Simulation summary

- amorphous phase of InGaZnO₄ (270 K/ps quench), Ga atom (neighbours O at 1.84, 1.86, 2.09 and 2.16 Å; H at 1.66 Å; nearest metal In at 3.03 Å; 1.66 Å from the defect) at an O vacancy holding one H (charge +1; as H on metal; the missing O was bonded to 2 In and 1 Ga; nearest metals Ga at 1.9 Å, In at 2.3 Å, In at 2.6 Å, Zn at 2.8 Å and In at 3.1 Å): LAK on r2SCAN geometries (remark: such values missed their lab check; a learned potential made the glass) ⁷¹Ga quadrupolar coupling constant C_Q 21.5 MHz, electric field gradient asymmetry parameter 0.46